[DFT (r2SCAN)] Ti3Ta4W3B8C4N2(0001) surface (No. 187): surface energy σ = 3.08 J m-2
[DFT (r2SCAN)] Cs7LiSn8 (Pa-3), (100) surface (remark: perhaps lowered by a distortion): surface energy σ = 0.21 J m-2
[DFT (r2SCAN)] Ti2Co2In(211) surface (No. 127): surface energy σ = 1.86 J m-2
[DFT (r2SCAN)] NbV2Mn6(001) surface (No. 139): surface energy σ = 2.16 J m-2
[DFT (r2SCAN)] LaRh2Ga2(104) surface (No. 129): surface energy σ = 1.39 J m-2
[DFT (r2SCAN)] MnPdZn (P4/mmm), (102) surface: surface energy σ = 1.52 J m-2
[DFT (r2SCAN)] Co3Ru(10-12) surface (No. 187): surface energy σ = 2.40 J m-2
[DFT (r2SCAN)] BaCu2S2 (I4/mmm), (114) surface (remark: may be polar): surface energy σ = 0.75 J m-2
[DFT (r2SCAN)] Y12FeCo4Pb(110) surface (No. 71): surface energy σ = 1.10 J m-2
[DFT (r2SCAN)] Mo16Co13Si19(111) surface (No. 38), ISPIN = 1: surface energy σ = 2.40 J m-2
[DFT (r2SCAN)] CuZnGaS3 (C2221), (130) surface: surface energy σ = 0.56 J m-2
[DFT (r2SCAN)] Ba6Bi2O11(1-10) surface (No. 1) (remark: may be polar): surface energy σ = 0.60 J m-2
[DFT (r2SCAN)] MnPtCu(001) surface (No. 25): surface energy σ = 1.77 J m-2
[DFT (r2SCAN)] MnGe (manganese monogermanide) (No. 123), (110) surface: surface energy σ = 0.81 J m-2
[DFT (r2SCAN)] Ca2La3V3O13(10-10) surface (No. 176) (remark: perhaps lowered by a distortion): surface energy σ = 0.84 J m-2
[DFT (r2SCAN)] Mn4Si2B(101) surface (No. 139): surface energy σ = 1.30 J m-2
[DFT (r2SCAN)] Ti4Nb3Sn (Im-3m), (100) surface: surface energy σ = 2.03 J m-2
[r2SCAN+rVV10] Cd3SeS2(10-12) surface (No. 164): surface energy σ = 0.81 J m-2
[DFT (r2SCAN)] LiPt2Al(213) surface (No. 139): surface energy σ = 1.63 J m-2
[DFT (r2SCAN)] Be15Al4O21(11-22) surface (No. 157) (remark: may be polar): surface energy σ = 1.94 J m-2
[DFT (r2SCAN)] KFeO2 (potassium monoferrite) (No. 159), (10-10) surface: surface energy σ = 0.48 J m-2
[DFT (r2SCAN)] Mo3Ni2Si3 (Cmcm), (010) surface, no spin: surface energy σ = 2.27 J m-2
[DFT (r2SCAN)] LiCaNdF6(20-21) surface (No. 143): surface energy σ = 0.77 J m-2
[DFT (r2SCAN)] SbN (Pca21), (010) surface: surface energy σ = 0.05 J m-2
[DFT (r2SCAN)] TiSi7C8(0001) surface (No. 156) (remark: may be polar): surface energy σ = 3.62 J m-2
[DFT (r2SCAN)] NaCa2YFe2Nb2O12(010) surface (No. 9): surface energy σ = 1.89 J m-2
[DFT (r2SCAN)] Mn3CoGe(100) surface (No. 198): surface energy σ = 1.67 J m-2
[DFT (r2SCAN)] V3O4(111) surface (No. 139): surface energy σ = 1.13 J m-2
[DFT (r2SCAN)] BaV13O18(11-20) surface (No. 148): surface energy σ = 1.75 J m-2
[DFT (r2SCAN)] Mn4SiB2(010) surface (No. 65): surface energy σ = 1.75 J m-2
[DFT (r2SCAN)] Mo2NiB2 (P4/mbm), (310) surface, no spin: surface energy σ = 3.15 J m-2
[DFT (r2SCAN)] Ta2Fe6C(001) surface (No. 139): surface energy σ = 2.05 J m-2